compound & space group & case & method & remark & result \\
\hline
intermetallic SrY4In5(110) & P4/mmm, No. 123 & 10.6 Å thin film & HSE12s & - & DOS within ~0.2 eV of EF 0.543 states/eV per atom \\
TiCuB (titanium copper boride) & Cmcm, No. 63 & - & PBEsol & - & DOS within ~0.2 eV of EF 0.360 states/eV per atom; Voigt–Reuss–Hill shear modulus 140.8 GPa; Hill-averaged Young's modulus 341.3 GPa; polycrystalline Poisson's ratio ν (Hill average) 0.211; aggregate compressional wave velocity VP 7.773 km/s; isotropic aggregate VS 4.702 km/s \\
intermetallic BaCu2Al & R-3m, No. 166 & - & BEEF-vdW & - & DOS within ~0.2 eV of EF 0.527 states/eV per atom; average Fermi velocity 5.693 10⁵ m/s \\
intermetallic V5Mo3(110) & P4/mmm, No. 123 & 4.3 Å thin film & HISS & - & DOS within ~0.2 eV of EF 1.033 states/eV per atom \\
NiCuS4 (nickel copper sulfide) & C2/c, No. 15 & two-dimensional crystal, 1 monolayer & r²SCAN & doubtful: the average over energy may be far from the value at the Fermi level itself, and can even change the other way & DOS within ~0.2 eV of EF 0.510 states/eV per atom \\
SrRuPb2O6 (strontium ruthenium lead oxide) & P2_1/c, No. 14 & (001) face, 8.3 Å thin film & PBEsol & - & DOS within ~0.2 eV of EF 0.347 states/eV per atom; spin polarisation in the vicinity of the Fermi level -13.03 %; largest atomic spin magnetic moment 0.292 Bohr magnetons \\
MgHf2Ni4Al & P-3m1 & - & HSE06 & - & DOS within ~0.2 eV of EF 0.457 states/eV per atom \\
intermetallic Y8RuCu2 & - & (110)-cut slab, about 10 Å thick, orientation given in the ordered crystal's axes, with lutetium in place of the outermost yttrium & r²SCAN & - & DOS within ~0.2 eV of EF 0.829 states/eV per atom; spin polarisation in the vicinity of the Fermi level -3.52 %; largest atomic spin magnetic moment 0.244 Bohr magnetons \\
W2Mo3 & I4/mmm & (110) surface, 6.7 Å film & r²SCAN & - & DOS within ~0.2 eV of EF 0.856 states/eV per atom \\
Si3C & P-6m2, No. 187 & - & PBEsol & doubtful & DOS within ~0.2 eV of EF 0.249 states/eV per atom \\
thulium monosulphide(001) & Fm-3m, No. 225 & 5.5 Å thin film & PBEsol & doubtful: the average over energy may be far from the value at the Fermi level itself, and can even change the other way & DOS within ~0.2 eV of EF 4.704 states/eV per atom \\
CaRh2Si2 & I4/mmm & (100) surface, 6.1 Å film & HSE06 & doubtful & DOS within ~0.2 eV of EF 0.421 states/eV per atom \\
intermetallic NbPt6Ni2(001) & C2/m, No. 12 & 11.5 Å thin film & PBEsol & - & DOS within ~0.2 eV of EF 1.133 states/eV per atom \\
intermetallic FePt5 & P-62m, No. 189 & - & LDA & - & DOS within ~0.2 eV of EF 1.081 states/eV per atom; spin polarisation in the vicinity of the Fermi level 2.90 %; largest atomic spin magnetic moment 3.105 Bohr magnetons \\
ZrCuGa & P-6m2 & (11-20) surface, 10.4 Å film & SCAN+rVV10 & - & DOS within ~0.2 eV of EF 0.625 states/eV per atom \\
intermetallic TaCoNiAl(110) & F-43m, No. 216 & 6.3 Å thin film & PBEsol & - & DOS within ~0.2 eV of EF 0.686 states/eV per atom \\
intermetallic SrSc4Ni5 & P4/mmm, No. 123 & - & HSE12 & - & DOS within ~0.2 eV of EF 0.435 states/eV per atom \\
ZrTa2C3 (zirconium tantalum carbide) & C2/c, No. 15 & (010) face, 4.8 Å thin film & r²SCAN & - & DOS within ~0.2 eV of EF 0.501 states/eV per atom \\
Nb2Hf3C3N2(001) & I4/mmm, No. 139 & 11.3 Å thin film & r²SCAN & - & DOS within ~0.2 eV of EF 0.322 states/eV per atom \\
In2SSeTe & Cm, No. 8 & - & HSE06+D3(BJ) & - & DOS within ~0.2 eV of EF 0.211 states/eV per atom \\
Sc5Sb4S & I4/mmm & (100) surface, 8.1 Å film & r²SCAN+D3(BJ)-ATM & - & DOS within ~0.2 eV of EF 0.413 states/eV per atom \\
alpha-Bi2Rh(010) & - & 13.6 Å thin film & HSE06 & - & DOS within ~0.2 eV of EF 0.322 states/eV per atom \\
intermetallic HfCu2 & P6/mmm, No. 191 & - & LDA & - & DOS within ~0.2 eV of EF 0.480 states/eV per atom; average Fermi velocity 4.519 10⁵ m/s \\
intermetallic Au4Sn2Bi3 & C2/m, No. 12 & - & optB88-vdW & - & DOS within ~0.2 eV of EF 0.482 states/eV per atom \\